First-principles data

We ran HSE06 on r2SCAN geometries on amorphous HfO$_2$ with one added Fe atom (charge +2, mean over cells) (remark: not checked against measurements; a learned potential made the glass; a lower path may be missing) and found that its migration energy barrier to a distance of 10 Å, referenced to the lowest site is 2.84 eV.

When an O atom (in HO3Ru; bonded to Ru) of reacted RuO4 (split into GeHO3Ru (with GeH from the slab, on Ge) and O (on Ge)) on Ge(100)-(2×1):H with H–Ge–Ge–H dimers (coverage 0.78 per nm²) is calculated with r2SCAN ΔSCF on r2SCAN+rVV10 geometries (remark: its lab check passed, but had no case like this; other products may be lower; less sure, as electrons probably drifted into a level that the hole pulls down), the O 1s binding energy (referenced to the vacuum level of the adsorbate-free surface, calibrated to one measured line) is 535.10 eV.

We ran optB88-vdW on rev-vdW-DF2 geometries on an ordered monolayer of the alcohol C8H18O (R-OH → RO* + ½ H2, R = octyl) on pristine (111) facet of Pt (4.28 molecules per nm², 2 per cell) (remark: not checked against measurements) and found that its SAM formation energy per molecule vs the unfunctionalized surface and gas-phase precursor (negative if exothermic) is -0.47 eV.

We ran LAK on r2SCAN geometries on R3m-phase InGaZnO$_4$ doped on the Zn site at Ce/(Ce + Zn) = 11.1 at.% (1.4×10²¹ Ce atoms/cm³) (crystal with Ga and Zn in separate layers, periodic array of neutral dopants, at the undoped r2SCAN lattice, no spin-orbit coupling) (remark: not checked against measurements) and found that its mean energy of the lowest majority-spin Ce f level in the conduction band (above the valence band edge) is 3.28 eV, its bottom of the lowest majority-spin Ce f level in the conduction band (above the valence band edge) is 3.28 eV, its top of the lowest majority-spin Ce f level in the conduction band (above the valence band edge) is 3.28 eV, its filling of the lowest majority-spin Ce f level in the conduction band is 95 % and its share on Ce of the lowest majority-spin Ce f level in the conduction band is 98 %.